Calculated properties

* TiNa<sub>2</sub>O<sub>3</sub> (Imm2, #44): r2SCAN+rVV10 volume 11 Å3/atom
* AuNa<sub>2</sub>RbS<sub>2</sub> (Pnnm, #58): HSE volume 28 Å3/atom